Computed values

* InGaAsSb (I2$_1$2$_1$2$_1$), neutral antisite As on the In sublattice (AsIn), 32-site supercell: HSE06 calculated energy gap between occupied and unoccupied states 0.000 eV
* LiNbO3-type LiTaO$_3$, Fe dopant on a Li site (FeLi), substitution level 1/8: PBEsol calculated energy gap between occupied and unoccupied states 0.000 eV